Calculated properties

An In atom (bonded to 4 O at 2.03 to 2.13 Å) in amorphous In-Ga oxide (In:Ga = 2:1) (defect-free, quenched sample 7) was studied in r2SCAN with semicore states (remark: such values missed their lab check, which had only other elements; a learned potential made the glass), where its ¹¹⁵In quadrupolar coupling constant C_Q equals -181 MHz.
the gas-phase ligand-exchange reaction RuOF$_{4}$ + SiCl$_{4}$ → RuOClF$_{3}$ + SiCl$_{3}$F was studied in CCSD(T)//ωB97X-D3(BJ) (remark: not checked against measurements), where its ΔH$_{rxn}$ at 298 K equals -101.2 kJ mol⁻¹.
Ca substituting for Y in bixbyite yttrium oxide (6-fold O-coordinated Y site, mean distance 2.28 Å, total magnetic moment 2 μB for q = +1 and 1 μB for q = 0) was studied in DD-r2SCAN (remark: the same atoms are lower as another defect; such values missed their lab check), where its effective vibrational energy ħΩ of the charge +1 state along the +1/0 configuration coordinate equals 31 meV, its ΔE$_{rel}$ at q = 0, initial geometry q = +1 equals 1.40 eV, its Huang-Rhys parameter for charge state 0, from the relaxed geometry of charge state +1 equals 35, its effective vibrational energy ħΩ of the charge 0 state along the +1/0 configuration coordinate equals 36 meV and its emission FWHM at 0 K for electron capture in charge state +1 equals 0.57 eV.
octafluorocyclobutane adsorbed on bare InP(110) (molecular adsorption, coverage 0.68 nm⁻²) was studied in r2SCAN+rVV10 (remark: this method missed its lab check), where its energy of adsorption, negative when adsorption is favorable equals -0.47 eV.
Within LAK on r2SCAN geometries, InAlP2 (P-4m2) with Ge on 3.12% of the P sites (6.8×10²⁰ cm⁻³) (ordered alloy, periodic array of neutral dopants, at the undoped r2SCAN lattice, no spin-orbit coupling) (remark: not checked against measurements) is found to have a Ge-projected weight of the conduction-band edge of 1.0 % and a spin splitting at the bottom of the conduction band (E$_{minority}$ − E$_{majority}$) of 0.012 eV.
the gas-phase dissociative electron attachment e⁻ + MoO2H(iPr-amd) → MoO2H + iPr-amd⁻ (iPr-amd: N,N'-diisopropylacetamidinato) was studied in B2GP-PLYP-D3(BJ)//ωB97X-D3(BJ) (remark: not checked against measurements), where its reaction threshold energy from thermochemistry at 0 K equals 2.98 eV.
Within DD-PBE0 on HSE06 geometries, Al on Si's site next to Ge on Si's site in 4H-SiC (space group P63mc) (4H polytype, charge 0, spin 1/2, on the hexagonal site of Si and the hexagonal site of Si, about C1 symmetry, nucleus: Ge with 4 C at 1.95 to 1.98 Å, part of the defect, 4.84 Å from the atom with the most spin) (remark: probably depends on the cell's size) is found to have a C$_{Q}$(⁷³Ge) of -13.5 MHz and a local spin population from Voronoi analysis of 0.008 electrons.
Within DFT (r2SCAN), Al on La's site next to Si on La's site in hexagonal La2O3 (space group P-3m1) (charge -1) is found to have an atoms-in-molecules (AIM) charge of one oxygen atom 3.7 Å from the defect's center of -1.41 e, a mean Bader charge on 2 O atoms at 4.1 Å from the defect centre of -1.55 e, an atoms-in-molecules (AIM) charge of one oxygen atom 4.2 Å from the defect's center of -1.40 e, an atoms-in-molecules (AIM) charge of one lanthanum atom 4.3 Å from the defect's center of 2.09 e, a mean Bader charge on 2 La atoms at 4.9 Å from the defect centre of 2.07 e and an atoms-in-molecules (AIM) charge of one oxygen atom 5.1 Å from the defect's center of -1.41 e.
A Mg–Sn defect pair (Mg$_\text{Hf}$–Sn$_\text{Hf}$) in monoclinic hafnium oxide (space group P2$_{1}$/c, no. 14) (charge -2, atom: O with 2 Hf at 2.09 to 2.21 Å, 1 Sn at 2.12 Å and 1 Mg at 2.28 Å, 2.1 Å from the defect) was studied in DFT (r2SCAN), where its ground-state q$_{Bader}$(O) equals -1.36 e and its Bader charge difference Δq of O (defective minus pristine crystal) equals -0.01 e.
Within HSE06 on r2SCAN geometries, an O atom (neighbours Zn at 1.99 Å (which has 4 O), Zn at 2.07 Å (3 O), In at 2.11 Å (5 O), In at 2.22 Å (6 O); 3.22 Å from the defect) at an O vacancy (charge 0; the missing O was bonded to 4 Zn; nearest metals Zn at 1.6 Å, Zn at 1.7 Å, Zn at 1.8 Å, Zn at 1.8 Å and Ga at 3.5 Å) in amorphous oxide with a metal composition of In:Ga:Zn = 1:1:4 (remark: such values missed their lab check; a learned potential made the glass; the sign means little, as η is near 1) is found to have an electric quadrupole coupling constant C_Q of the O-17 nucleus of -1.68 MHz and an electric-field-gradient (EFG) asymmetry η of 0.92.
Within r2SCAN+rVV10, the reaction H2O → OH* + H* (dissociative adsorption) on adsorbate-free MgO(100) (in-plane supercell area 1.41 nm²) (remark: not checked against measurements) is found to have an adsorption energy prior to reaction, negative for binding of -0.65 eV.
An O–O defect pair (O$_\text{As}$–O$_\text{As}$) in zincblende aluminum arsenide (space group F-43m, no. 216) (charge +2, C2v symmetry, local vibrational mode: the 2nd highest of 10 found about its light atoms, shared by the defect's O and O) was studied in PBEsol at r2SCAN's lattice (remark: further local modes may be missing), where its harmonic mode frequency ω (64-site supercell, Brillouin zone sampled at one point) equals 471 cm⁻¹.